Simulation summary

glassy InGaZnO4, O atom (neighbours Ga at 1.86 Å (which has 4 O), In at 2.15 Å (6 O), In at 2.16 Å (5 O); 2.57 Å from the defect) at interstitial H (charge -1; as H on metal; nearest metals Zn at 1.7 Å, Ga at 1.7 Å, Ga at 3.1 Å, In at 3.4 Å and In at 3.4 Å) by r2SCAN ΔSCF (remark: not checked against measurements; a learned potential made the glass; usually not the lowest form at this charge; includes a lasting rearrangement of the glass; without the cell's charged background, about 0.2 eV higher per unit of positive charge) -> O 1s core-level shift (CLS) from the mean O binding energy in the pristine film -0.40 eV
amorphous oxide with a metal composition of In:Ga:Zn = 5:1:3, hydroxyl's O at interstitial H (charge -1; with two electrons trapped on metals) by LAK ΔSCF on r2SCAN geometries (remark: a learned potential made the glass; without the cell's charged background, about 0.2 eV higher per unit of positive charge; most sites may ionize in a larger cell; some sites aren't minima in HSE06; most sites include a lasting rearrangement of the glass; most sites are probably less stable than at charge +1) -> average O 1s binding energy shift of 16 sites with respect to the O average in the defect-free film 1.27 eV, E_b(O 1s, lowest of 16 sites) − E_b(O 1s, defect-free film mean) 0.35 eV, O 1s chemical shift with respect to the average O 1s binding energy in the defect-free film, highest of 16 sites 2.14 eV, O 1s core-level binding energy shift relative to the O average in the defect-free film, averaged over the 6 sites bonded to 2 In and 1 Zn 1.11 eV, ΔE_B(O 1s) relative to the O average in the defect-free film (mean of the 3 sites coordinated to 3 In) 1.17 eV
amorphous oxide with a metal composition of In:Ga:Zn = 2:1:2, O atom (neighbours Ga at 1.88 Å (which has 4 O), Zn at 2.07 Å (4 O), In at 2.25 Å (6 O), In at 2.37 Å (5 O); 2.31 Å from the defect) at an O vacancy (charge +2; the missing O was bonded to 2 In and 1 Zn; nearest metals In at 2.1 Å, In at 2.4 Å, Zn at 2.7 Å, Ga at 3.1 Å and Zn at 3.4 Å) by r2SCAN ΔSCF (remark: not checked against measurements; a learned potential made the glass; without the cell's charged background, about 0.2 eV higher per unit of positive charge) -> O 1s core-level shift (CLS) from the mean O binding energy in the pristine film 0.55 eV
wurtzite AlN (P63mc), C on N's site next to O on N's site, charge 0, atom: O with 4 Al at 1.93 to 2.03 Å, part of the defect by HSE06 ΔSCF on r2SCAN geometries (remark: such values missed their lab check) -> O 1s binding energy minus that of oxygen substituting for nitrogen in charge state +1 -0.66 eV
MgO, Sn substitutional on Mg, charge +2, atom: O with 1 Sn at 2.07 Å and 5 Mg at 2.16 to 2.19 Å, 2.1 Å from the defect by HSE06 ΔSCF on r2SCAN geometries (remark: such values missed their lab check) -> binding-energy shift of the O 1s photoemission peak from its position in the defect-free material 1.65 eV
low quartz (SiO2), defect pair of the H interstitial and a vacancy on the Si sublattice, charge -3, atom: O with 1 H at 1.06 Å and 1 Si at 1.58 Å, 1.1 Å from the defect by r2SCAN ΔSCF (remark: such values missed their lab check; an unsure alignment) -> binding-energy shift of the O 1s photoemission peak from its position in the defect-free material -3.69 eV, initial-state O 1s binding-energy shift with respect to the pristine crystal -3.59 eV
amorphous oxide with a metal composition of In:Ga:Zn = 1:3:6, O atom (of a hydroxyl; neighbours Zn at 2.03 Å (which has 4 O), Zn at 2.11 Å (5 O), In at 2.28 Å (5 O); H at 1.002 Å; 1.0 Å from the defect) at interstitial H (charge +1; as a hydroxyl; nearest metals Zn at 2.4 Å, Zn at 2.5 Å, Zn at 2.7 Å, Ga at 2.9 Å and In at 2.9 Å) by HSE06 ΔSCF on r2SCAN geometries (remark: a learned potential made the glass; without the cell's charged background, about 0.2 eV higher per unit of positive charge) -> O 1s core-level shift (CLS) from the mean O binding energy in the pristine film 1.40 eV
amorphous oxide with a metal composition of In:Ga:Zn = 1:2:1, O atom (neighbours Ga at 1.84 Å (which has 4 O), Zn at 1.95 Å (4 O), Ga at 1.98 Å (5 O)), non-defective cell, melt-quench realization 4 by HSE06 ΔSCF on r2SCAN geometries (remark: not checked against measurements; a learned potential made the glass) -> O 1s core-level shift (CLS) from the mean O binding energy in the pristine film -0.07 eV
a-Al2O3/a-In3GaZn2O8 stack, O atom (bonded to 1 H at 0.98 Å, 1 Al at 2.01 Å and 1 In at 2.12 Å; bonded to the added H; 0.7 Å into the amorphous In3GaZn2O8 from the interface) at an O vacancy with added 2 H (charge +2; 2.0 Å into the amorphous In3GaZn2O8 from the interface) in a stack by r2SCAN ΔSCF on HSE06 geometries (remark: atoms' shifts narrowly missed their lab check; one small model of the interface; includes a wider rearrangement of the stack; the passivant doesn't stay bonded at the defect) -> ΔBE (O 1s, same atom, with defect minus without) 1.90 eV
amorphous oxide with a metal composition of In:Ga:Zn = 1:1:2, O atom (of a hydroxyl; neighbours Zn at 2.03 Å (which has 4 O), Zn at 2.07 Å (4 O), In at 2.27 Å (6 O); H at 0.988 Å; 0.99 Å from the defect) at interstitial H (charge +1; as a hydroxyl; nearest metals Zn at 2.2 Å, Zn at 2.5 Å, Zn at 2.5 Å, In at 2.7 Å and Zn at 3.1 Å) by LAK ΔSCF on r2SCAN geometries (remark: a learned potential made the glass; without the cell's charged background, about 0.2 eV higher per unit of positive charge) -> O 1s core-level shift (CLS) from the mean O binding energy in the pristine film 1.79 eV
glassy Ga2O3, O atom (of a hydroxyl; neighbours Ga at 1.96 Å (which has 4 O), Ga at 2.15 Å (6 O), Ga at 2.25 Å (5 O); H at 0.979 Å; 0.98 Å from the defect) at interstitial H (charge +1; as a hydroxyl; nearest metals Ga at 2.5 Å, Ga at 2.7 Å, Ga at 2.8 Å, Ga at 2.8 Å and Ga at 2.8 Å) by LAK ΔSCF on r2SCAN geometries (remark: a learned potential made the glass; without the cell's charged background, about 0.2 eV higher per unit of positive charge) -> O 1s core-level shift (CLS) from the mean O binding energy in the pristine film 1.87 eV
bare W(110) surface, O atom (bonded to C, and to 2 W of the surface) of intact adsorbed HCOOH, adsorbed at a surface density of 0.88 × 10¹⁴ per cm² by RPBE ΔSCF on r2SCAN+rVV10 geometries (remark: not checked against measurements) -> ΔE_B(O 1s) relative to C-bonded O in HCOOH gas with the surface's pre-adsorption work function added -2.47 eV
model 2 of an amorphous SiO2 film on amorphous InGaZnO4, O atom (bonded to 1 H at 0.97 Å, 2 Ga at 1.87 to 2.27 Å and 1 Zn at 2.17 Å; bonded to the added H; 5.0 Å into the amorphous InGaZnO4 from the interface) at interstitial H (charge +1; 5.0 Å into the amorphous InGaZnO4 from the interface) in a stack by PBEsol ΔSCF on HSE06 geometries (remark: atoms' shifts narrowly missed their lab check; one small model of the interface; includes a wider rearrangement of the stack) -> ΔBE (O 1s, same atom, with defect minus without) 1.52 eV, initial-state term of ΔE_B(O 1s) relative to the same atom in the defect-free model 1.02 eV, O 1s ΔBE, final-state part (with defect minus without, same atom) 0.50 eV
model 2 of the SiO2/Si(001) interface, O atom (bonded to 2 Si at 1.65 to 1.75 Å with an angle of 142°; 2.5 Å from the defect's centre; 2.1 Å into the Si from the interface) at a regular Si-Si bond with added H (charge -1; 1.6 Å into the Si from the interface) in a stack by PBEsol ΔSCF on HSE06 geometries (remark: atoms' shifts narrowly missed their lab check; one small model of the interface) -> ΔBE (O 1s, same atom, with defect minus without) -1.03 eV, initial-state term of ΔE_B(O 1s) relative to the same atom in the defect-free model -0.94 eV, O 1s ΔBE, final-state part (with defect minus without, same atom) -0.09 eV
amorphous oxide with a metal composition of In:Ga:Zn = 1:1:4, O atom (of a hydroxyl; neighbours Ga at 1.94 Å (which has 5 O), Zn at 2.03 Å (4 O); H at 0.968 Å; 0.97 Å from the defect) at interstitial H (charge +1; as a hydroxyl; nearest metals Ga at 2.5 Å, Zn at 2.5 Å, Zn at 2.6 Å, Zn at 2.7 Å and In at 2.8 Å) by LAK ΔSCF on r2SCAN geometries (remark: a learned potential made the glass; without the cell's charged background, about 0.2 eV higher per unit of positive charge) -> O 1s core-level shift (CLS) from the mean O binding energy in the pristine film 1.93 eV
monoclinic HfO2 (P21/c), Li on Hf's site, charge -1, atom: O with 1 O at 1.49 Å, 1 Li at 2.09 Å and 1 Hf at 2.15 Å, 2.1 Å from the defect by PBEsol ΔSCF on r2SCAN geometries (remark: such values missed their lab check) -> O 1s XPS chemical shift vs. the equivalent site in the defect-free crystal 1.46 eV, O 1s BE shift referenced to the mean over O sites in the pristine host 1.23 eV
a-Al2O3/a-InGaZnO4 stack, O atom (bonded to 2 Ga at 1.88 to 1.98 Å and 1 Zn at 1.97 Å; 2.9 Å from the defect's centre; 2.6 Å into the amorphous InGaZnO4 from the interface) at a Ga vacancy with added 2 H (charge -1; 2.0 Å into the amorphous InGaZnO4 from the interface) in a stack by PBEsol ΔSCF on HSE06 geometries (remark: atoms' shifts narrowly missed their lab check; one small model of the interface; includes a wider rearrangement of the stack; a lower structure may be missing) -> core-level shift (CLS) of O 1s from its mean binding energy inside the pristine (defect-free) amorphous InGaZnO4 -0.41 eV, initial-state term of the O 1s XPS chemical shift, measured from the mean peak position within the amorphous InGaZnO4 layer of the model without the defect -0.67 eV, final-state term in ΔE_B(O 1s), taking the interior mean of the defect-free amorphous InGaZnO4 as zero 0.26 eV
clean CoSi2(111) surface with Si–Co–Si trilayer termination, O atom (bonded to Mo, and to Si and Co of the surface; one of 2 alike) of intact adsorbed MoO2Cl2, adsorbed at a surface density of 0.91 × 10¹⁴ per cm² by PBEsol ΔSCF on r2SCAN+rVV10 geometries (remark: not checked against measurements; partly dissociated, with a bond stretched by over 18%) -> ΔE_B(O 1s) relative to Mo-bonded O in MoO2Cl2 gas with the surface's pre-adsorption work function added -2.68 eV
ZnO, defect pair of the H interstitial and a Sn substitutional on Zn, charge +1, atom: O with 1 H at 0.98 Å and 3 Zn at 2.03 to 2.04 Å, 1.0 Å from the defect by PBEsol ΔSCF on r2SCAN geometries (remark: such values missed their lab check) -> binding-energy shift of the O 1s photoemission peak from its position in the defect-free material 1.58 eV
(0001)-oriented α-Al2O3 with its surface hydroxylated to 15.3 bridging OH per nm², O atom (in a molecule with no bond to the surface; bonded to C; accepting 2 H bonds from O) of intact adsorbed acetylacetone (enol), adsorbed at a surface density of 0.73 × 10¹⁴ per cm² by r2SCAN ΔSCF on r2SCAN+rVV10 geometries (remark: not checked against measurements; less sure, as electrons probably drifted into a level that the hole pulls down) -> shift in oxygen 1s binding energy from that of oxygen bonded to carbon in acetylacetone vapor -0.78 eV, final-state (screening) part of the O 1s shift (relative to O bonded to C in gaseous Hacac) -0.93 eV
amorphous Al2O3 on amorphous InGaZn4O7, O atom (bonded to 1 H at 0.97 Å, 1 Al at 1.88 Å and 1 Zn at 1.92 Å; bonded to the added H; 0.3 Å into the amorphous Al2O3 from the interface) at an O vacancy with added 2 H (charge +4; 0.3 Å into the amorphous InGaZn4O7 from the interface) in a stack by r2SCAN ΔSCF on HSE06 geometries (remark: atoms' shifts narrowly missed their lab check; one small model of the interface; includes a wider rearrangement of the stack; atoms move off their sites; the passivant doesn't stay bonded at the defect) -> ΔBE (O 1s, same atom, with defect minus without) 2.81 eV
amorphous oxide with a metal composition of In:Ga:Zn = 1:3:2, O atom (neighbours Ga at 1.88 Å (which has 3 O), Ga at 1.96 Å (4 O), In at 2.24 Å (6 O), In at 2.43 Å (6 O); 2.19 Å from the defect) at an O vacancy holding one H (charge +1; as H on metal; the missing O was bonded to 2 Ga and 1 Zn; nearest metals Ga at 1.7 Å, Zn at 1.9 Å, Ga at 2.1 Å, Ga at 2.9 Å and In at 3.5 Å) by LAK ΔSCF on r2SCAN geometries (remark: not checked against measurements; a learned potential made the glass; without the cell's charged background, about 0.2 eV higher per unit of positive charge) -> O 1s core-level shift (CLS) from the mean O binding energy in the pristine film 0.59 eV
zincblende SiGe, defect pair of the O interstitial and the H interstitial, an ordered alloy, charge -1, atom: O with 1 Si at 1.64 Å and 1 Ge at 1.83 Å, part of the defect by PBEsol ΔSCF on r2SCAN geometries (remark: such values missed their lab check; one k-point can split like atoms by about 0.3 eV) -> O 1s BE shift referenced to the O_i defect with charge 0 -0.42 eV
amorphous In-Zn-O with In:Zn = 1:1, O atom (neighbours Zn at 1.98 Å (which has 4 O), Zn at 1.99 Å (4 O), In at 2.12 Å (6 O), In at 2.38 Å (6 O)), non-defective cell, melt-quench realization 3 by LAK ΔSCF on r2SCAN geometries (remark: not checked against measurements; a learned potential made the glass) -> O 1s core-level shift (CLS) from the mean O binding energy in the pristine film -0.05 eV
amorphous In-Zn-O with In:Zn = 1:3, O atom (of a hydroxyl; neighbours Zn at 2.08 Å (which has 4 O), Zn at 2.09 Å (4 O), In at 2.32 Å (5 O); H at 0.974 Å; 0.97 Å from the defect) at an O vacancy holding two H (charge +2; as one H on metal and a hydroxyl; the missing O was bonded to 3 In and 1 Zn; nearest metals Zn at 2.1 Å, In at 2.1 Å, In at 2.2 Å, In at 2.7 Å and Zn at 2.8 Å) by LAK ΔSCF on r2SCAN geometries (remark: a learned potential made the glass; without the cell's charged background, about 0.2 eV higher per unit of positive charge) -> O 1s core-level shift (CLS) from the mean O binding energy in the pristine film 1.73 eV
a-HfO2/a-InGaZn4O7 stack, O atom (bonded to 1 Zn at 1.95 Å and 2 Hf at 2.05 to 2.16 Å; 4.1 Å from the defect's centre; at the interface) at an O vacancy with added 2 H (charge +4; 1.2 Å into the amorphous InGaZn4O7 from the interface) in a stack by HSE06 ΔSCF (remark: atoms' shifts narrowly missed their lab check; one small model of the interface; includes a wider rearrangement of the stack; the passivant doesn't stay bonded at the defect) -> core-level shift (CLS) of O 1s from its mean binding energy inside the pristine (defect-free) amorphous InGaZn4O7 -0.16 eV
amorphous oxide with a metal composition of In:Ga:Zn = 2:1:1, O atom (neighbours In at 2.01 Å (which has 4 O), In at 2.09 Å (5 O), In at 2.12 Å (5 O)), non-defective cell, melt-quench realization 1 by LAK ΔSCF on r2SCAN geometries (remark: not checked against measurements; a learned potential made the glass) -> O 1s core-level shift (CLS) from the mean O binding energy in the pristine film -0.08 eV
monoclinic HfO2(001) on amorphous SiO2, O atom (bonded to 1 Si at 1.65 Å and 2 Hf at 2.11 to 2.37 Å; 1.6 Å from the defect's centre; 0.1 Å into the amorphous SiO2 from the interface) at an O vacancy with added 2 H (charge +2; 0.1 Å into the monoclinic HfO2 from the interface) in a stack by PBEsol ΔSCF on HSE06 geometries (remark: atoms' shifts narrowly missed their lab check; one small model of the interface; includes this model's interface dipole) -> O 1s core-level shift (CLS) referenced to the mean binding energy within the m-HfO2 in the absence of the defect 1.76 eV, initial-state component of the O 1s CLS vs. the mean line in the interior of pristine m-HfO2 1.13 eV, total minus initial-state O 1s binding-energy shift, both referenced to the average inside monoclinic HfO2 without the defect 0.63 eV
HfO2/Ga-terminated GaAs(001), O atom (bonded to 3 Hf at 1.99 to 2.25 Å; 1.5 Å into the amorphous HfO2 from the interface) in a stack by r2SCAN ΔSCF on HSE06 geometries (remark: atoms' shifts narrowly missed their lab check; one small model of the interface) -> O 1s XPS peak shift towards higher binding energy from the average position inside the amorphous HfO2 -0.77 eV
Al2O3 layer on the 4H-SiC(0001) surface, O atom (bonded to 1 Si at 1.67 Å and 2 Al at 1.93 to 2.08 Å; 0.8 Å into the amorphous Al2O3 from the interface at the Si face (0001) of 4H-SiC) in a stack by r2SCAN ΔSCF on HSE06 geometries (remark: atoms' shifts narrowly missed their lab check; one small model of the interface) -> O 1s XPS peak shift towards higher binding energy from the average position inside the amorphous Al2O3 -0.54 eV